V2CuCS2 in P3m1 by PET-OMAD-S (machine-learned potential) -> ΔEf -0.68 eV atom⁻¹
AlGa4N2Sb3 in R3m by PBEsol -> ΔEf 0.15 eV atom⁻¹